First-principles data

AlAs2In6P5 [R3m], +3% biaxial strain parallel to (0001) by DFT-PBEsol (remark: doubtful: the gap is so narrow that the bands may be inverted) -> orientationally averaged effective hole mass (harmonic average) 0.730 m_0